Calculated properties

displacement of H2O from neutral [AlF3(H2O)3] by F⁻ in water to give the [AlF4(H2O)2]⁻ anion by ωB97M-V/C-PCM//B3LYP-D4 with no outer waters (remark: the same calculation in ωB97M-V/SMD missed its lab check) → lg K for complex formation at 25 °C 16.1
e + BH3(THF) → BH2(THF)⁻ + H (gas-phase dissociative attachment, anion as a weakly bound complex of fragments), thf: tetrahydrofuran by CCSD(T)//ωB97X-D3(BJ) (remark: not checked against measurements; a ground state's spin is unsure) → thermochemical reaction threshold ΔE(0 K) 4.78 eV
the aqueous cleavage of the Si-Si bond of SiH2(SiH3)-SiH3 (a cluster model of silicon) by two HF, 3 further explicit waters, etchant at 1 mol/L, its parts already together, direct path with no adduct by r²SCAN-D4/SMD//B3LYP-D4 (remark: this method missed its lab check) → Gibbs free energy barrier at 25 °C (largest rise from the reactants or any preceding minimum) 119.5 kJ mol⁻¹, log10 of the reaction rate per bond in 1/s from the Eyring equation at 25 °C with the preassociated etchant complex at 1 M -8.1
interstitial O atom in a TiN(001)/amorphous Ta2O5/TiN(001) structure with 5.2 O/nm² added, 2.3 Å inside the electrode from interface 1, 8.6×10¹³ per cm² by LAK (remark: one site in one model; the defect moves or rebonds away from this site; includes a wider rearrangement of the stack; only its sign was checked against measurements) → shift of the metal/oxide barrier for electrons (positive toward higher effective work function) -0.07 eV
neutral O atom interacting with a neutral W atom in vacuum, lowest electronic state found, relative to the separate atoms by scalar-relativistic LDA (remark: not checked against measurements) → two-body interaction energy at 0.5 Å separation 860.1 eV, two-body interaction energy at 0.6 Å separation 466.2 eV, two-body interaction energy at 0.7 Å separation 256.1 eV
bare Cu(111) surface, butylphosphonic acid adsorbed, 1.48 nm² cell, gas at 10 Pa by transition-state theory on r²SCAN+rVV10 → log10 of the equilibrium fractional coverage by the intact molecule at 250 °C, ignoring reactions -1.9
orthorhombic Pt5Ga3 (space group Cmmm, no. 65), r2SCAN structure, axes c < a < b by r²SCAN + Boltzmann transport with a constant relaxation time (remark: this method missed its lab check on Hall coefficients for a constant mean free path; the lattice has imaginary phonons at 295 K in one or more functionals; so anisotropic that a polycrystal's value can lie far from the mean) → initial slope dρ_H/dB of the ordinary Hall resistivity for B ∥ a at 295 K (negative if electron-like) -1.05 ×10⁻¹⁰ m³/C, ordinary low-field Hall coefficient RH for B ∥ b at 295 K (negative for electrons) -1.91 ×10⁻¹⁰ m³/C, 295 K low-field ordinary Hall coefficient (B along c, electrons negative, holes positive) -0.329 ×10⁻¹⁰ m³/C, direction-averaged initial slope dρ_H/dB of the ordinary Hall resistivity at 295 K (negative if electron-like) -1.10 ×10⁻¹⁰ m³/C
SiH4 adsorbed at the a-Si3N4 surface with 4.3 nm⁻² NH2 and 4.3 nm⁻² NH, coverage 0.86 per nm², intact by r²SCAN+rVV10 (remark: one small patch, and a learned potential made the glass; the surface is metastable, as it has a lower form) → net charge of the adsorbed species by Bader partitioning -0.02 e, change in vacuum level on adsorption 0.21 eV
the reaction Ir(CH2CHCH2)(CO)2* → Ir(CO)2* + CH2CHCH2* on Ir(211) by harmonic transition-state theory on optB88-vdW//rev-vdW-DF2 (remark: the same calculation in rev-vdW-DF2 missed its lab check on barriers) → log10(k1/s⁻¹), forward step, T = 200 °C 9.3, log10(k1/s⁻¹), forward step, T = 300 °C 10.0, log10(k1/s⁻¹), forward step, T = 400 °C 10.5, log10 of the backward rate constant in site⁻¹ s⁻¹ at 300 °C and unit coverages 3.3
zinc blende silicon carbide, O at the C position (OC), charge +2, no free-carrier scattering, 1e20 defects/cm³ by r²SCAN + T-matrix and Boltzmann transport (remark: this method missed its lab check on dopants that give free carriers; the defect's scattering is probably a little low; may not be converged in the phonon mesh) → 300 K lattice thermal conductivity with phonon MFPs boundary-limited to 20 nm 32.4 W/m-K, 300 K lattice thermal conductivity with phonon MFPs boundary-limited to 100 nm 77.7 W/m-K, 300 K lattice thermal conductivity with phonon MFPs boundary-limited to 1000 nm 144 W/m-K
one In atom on free-standing pristine monolayer 1H-MoTe2 by r²SCAN+rVV10 (remark: this method missed its lab check) → adsorption energy at the most stable site, relative to the isolated atom (positive = bound) 1.27 eV, energy at the penetration transition state, referenced to the free atom 1.72 eV, energy relative to bulk In at its deepest site 1.38 eV, saddle-point energy for In permeation through the sheet, relative to bulk In 4.37 eV
electron-induced ion-pair dissociation of gaseous CuCl(NH3) into NH3⁺ and CuCl⁻ by PBE0-D3(BJ)//ωB97X-D3(BJ) (remark: not checked against measurements) → thermochemical reaction threshold ΔE(0 K) 10.40 eV
amorphous InGaZnO4 of low density (5.53 g/cm³), In atom (bonded to 5 O at 2.05 to 2.22 Å) (the lower in coupling of 2 such), defect-free, quenched sample 1 by LAK on r²SCAN geometries (remark: such values missed their lab check, which had only other elements; a learned potential made the glass) → ¹¹⁵In quadrupolar coupling constant C_Q -199 MHz
interstitial Ru in amorphous HfAl2O5, Fermi level at mid-gap by r²SCAN+rVV10 on r²SCAN geometries (remark: not checked against measurements; a learned potential made the glass) → thermodynamically stable charge state 2 e
aqueous conversion of [Cu(HS)(H2O)4]⁺ (square pyramidal, doublet) to [Cu(HS)(H2O)5]⁺ (octahedral, doublet), balanced by liquid water; ligand, in any protonation state: sulfide by LC-ωPBE-D3(BJ)/SMD//B3LYP-D4 with no outer waters (remark: not checked against measurements) → standard Gibbs free energy change at 25 °C 7.1 kJ mol⁻¹
In-Ga-Zn oxide (amorphous, 10:1:1 metal atomic ratio), O atom (bonded to 4 In; 3.66 Å from the defect) at interstitial H (charge -1; as a hydroxyl; nearest metals In at 2.6 Å, Ga at 2.6 Å, Ga at 2.8 Å, In at 2.8 Å and In at 3.1 Å) by LAK on r²SCAN geometries (remark: such values missed their lab check; a learned potential made the glass; it may ionize in a larger cell; metals trap two of the electrons, and in HSE06 such forms are almost never as stable as charge +1; includes a lasting rearrangement of the glass) → C_Q(¹⁷O) 2.18 MHz
gas-phase reaction InCl2(NiPr2) → InHCl2 + iPrN=CMe2 by ωB97M-V//PBE0-D3(BJ) (remark: not checked against measurements) → one-step enthalpy of the transition state relative to the reactants at 298 K 136.6 kJ mol⁻¹, Δ‡G (one step, 298 K, 1 bar) 141 kJ mol⁻¹, Δ‡G (one step, 500 K, 1 bar) 142 kJ mol⁻¹, Δ‡G (one step, 700 K, 1 bar) 143 kJ mol⁻¹
pristine Rh(111), surface Rh atom (bonded to 9 Rh, and to S of the adsorbate; 0.1 Å above the adsorbate-free surface's top heavy atom; one of 3 alike) beside adsorbed atomic S, coverage 1.01 per nm² by RPBE ΔSCF on r²SCAN+rVV10 geometries → Rh 3d5/2 binding energy (referenced to the Fermi level, calibrated to one measured line) 307.06 eV, EB(Rh 3d5/2) − EB(substrate Rh 3d5/2) -0.16 eV
cubic scandia (space group Ia-3, no. 206), interstitial P (P_i) by r²SCAN with HSE06 band edges (remark: a lower state may be missing; the guest may have taken a host atom's site) → lowest stable charge state -3 e
bare a-Al2O3, reaction Al* + SiF4(g) → [1 Si in Al's place, with 1 F adsorbed]* + AlF3(g) at a top Al atom (originally bonded to 3 O), 1.11 nm² cell by ωB97M-V//r²SCAN+rVV10 (remark: not checked against measurements; one patch of a glass that a learned potential made) → ΔE of the conversion reaction -0.42 eV
wurtzite GaN with 16.7% Gd on the cation sublattice, stress-free, one quasi-random Ga40Gd8N48 cell by PBEsol (remark: the same calculation in r2SCAN+rVV10 missed its lab check) → ε∞,⊥ 6.41, high-frequency dielectric constant parallel to the c axis 6.54
calcium and zirconium co-doped Al0.75Sc0.25N, hexagonal BN-like polymorph with planarity enforced, 2.08% and 2.08% of cation sites respectively, stress-free, one quasi-random Al34Sc12ZrCaN48 cell by LDA (remark: the same calculation in HSE06 missed its lab check) → computed energy gap (counting any defect levels) 1.7 eV
dissociation of adsorbed N2H4 into adsorbed NH2NH and H on NH-precovered Mo(110) (12.5 NH per nm²), 1.12 nm² cell by RPBE//rev-vdW-DF2 (remark: not checked against measurements) → reaction energy E_rxn, non-interacting separate adsorbates -0.32 eV
anatase polymorph of TiO2 with 1 Mg and 2 Ta incorporated substitutionally at Ti sites for every 16 formula units, lowest arrangement found, stress-free, space group P-4m2 by r²SCAN+rVV10 (remark: not checked against measurements) → proportion of the valence band edge derived from oxygen states 0.96, Ti-projected weight of the conduction band edge 0.97